DFT results

DFT-r2SCAN predicts that tetragonal Cu8Pt in #139 has a heat of formation of -0.07 eV/atom.
DFT-HSE06 gives Co3Ni2Cu5 in P3m1 (remark: doubtful: it includes the strain energy of another functional's geometry) a heat of formation of 0.05 eV/atom.
r2SCAN+SOC gives tetragonal Ir8W in #139 (remark: doubtful: it includes the strain energy of another functional's geometry) a heat of formation of -0.16 eV/atom.
DFT-r2SCAN predicts that orthorhombic MnO3Tm in #62 (remark: doubtful: it includes the strain energy of another functional's geometry) has a heat of formation of -2.96 eV/atom.
DFT-r2SCAN predicts that tetragonal Al2CuIrRu2 in #123 has a heat of formation of -0.43 eV/atom.
DFT-PBEsol predicts that tetragonal Bi3InTe4 in #139 has a heat of formation of -0.15 eV/atom.
AM05 gives monoclinic Cd3Hg2Se2Te3 in #8 (remark: doubtful: it includes the strain energy of another functional's geometry) a heat of formation of -0.33 eV/atom.
DFT-PBEsol predicts that cubic BeS4Zn3 in #215 has a heat of formation of -0.87 eV/atom.
DFT-PBEsol predicts that tetragonal La8Zn in #139 has a heat of formation of 0.00 eV/atom.
DFT-r2SCAN predicts that hexagonal NiRu7 in #187 has a heat of formation of 0.07 eV/atom.
optB88-vdW gives ZrRu2Si2 in I4/mmm (remark: doubtful: it includes the strain energy of another functional's geometry) a heat of formation of -0.68 eV/atom.
OFR2 predicts that cubic Ba2CaSr in #216 (remark: doubtful: it includes the strain energy of another functional's geometry) has a heat of formation of 0.02 eV/atom.
DFT-r2SCAN predicts that β-Mn-type Al2CMo3 has a heat of formation of -0.23 eV/atom.
DFT-r2SCAN gives cubic F6SrTi in #225 a heat of formation of -3.92 eV/atom.
DFT-HSE06 predicts that Y6CSe5 in C2/m (remark: doubtful: it includes the strain energy of another functional's geometry) has a heat of formation of -1.82 eV/atom.
HSE06+D3(BJ) gives a sheet of Au2BrI in P42cm (1 layer) (remark: doubtful: it includes the strain energy of another functional's geometry) a heat of formation of -0.08 eV/atom.
SevenNet-l3i5 (machine-learned potential) gives Sc2Zr2Ag in I4/mmm a heat of formation of -0.15 eV/atom.
RPA@PBEsol gives hexagonal B2Os3Zr in #191 (remark: doubtful: it includes the strain energy of another functional's geometry) a heat of formation of -0.31 eV/atom.
DFT-HSE06 gives tetragonal FeNiPdPt in #119 (remark: doubtful: it includes the strain energy of another functional's geometry) a heat of formation of -0.39 eV/atom.
r2SCAN+rVV10 gives monoclinic Al6CuNiPt2 in #8 a heat of formation of -0.74 eV/atom.
DFT-PBEsol predicts that an atomically thin sheet of monoclinic GeO6Pd2 in #12 (1 layer) (remark: doubtful: it includes the strain energy of another functional's geometry) has a heat of formation of -0.88 eV/atom.
DFT-HSE06 predicts that IrPdNi4Ge4Si2 in I4mm has a heat of formation of -0.22 eV/atom.
DFT-HSE06 gives cubic HfIrMnRh in #216 (remark: doubtful: it includes the strain energy of another functional's geometry) a heat of formation of -0.96 eV/atom.
DFT-PBEsol predicts that rhombohedral Co2Ni3Pt2 in #166 has a heat of formation of 0.04 eV/atom.
PET-OMat-S (machine-learned potential) gives Sc4Au2AgGa in R-3m a heat of formation of -0.64 eV/atom.
DFT-r2SCAN gives Au4In2SnSb in I4/mmm a heat of formation of -0.15 eV/atom.
r2SCAN+D3(BJ)-ATM gives Y2ScCu3 in P4/mmm a heat of formation of -0.24 eV/atom.
DFT (LDA) predicts that triclinic AgAuIn2Mg2Te6 in #1 (remark: doubtful: it includes the strain energy of another functional's geometry) has a heat of formation of -0.35 eV/atom.
DFT-r2SCAN predicts that Ti4C3S in P63/mmc has a heat of formation of -1.25 eV/atom.
WC predicts that hexagonal Ag3Sn in #194 has a heat of formation of -0.04 eV/atom. As measured, Ag3Sn (ε, Pmmn) has a formation enthalpy of -16.7 kJ/mol (298 K, nominal composition Ag0.744Sn0.256, tin solution calorimetry).
DFT-HSE06 gives monoclinic Al6Cu2NiPt in #8 (remark: doubtful: it includes the strain energy of another functional's geometry) a heat of formation of -0.58 eV/atom.
DFT-HSE06 predicts that orthorhombic AlGa4InRb4 in #44 has a heat of formation of -0.11 eV/atom.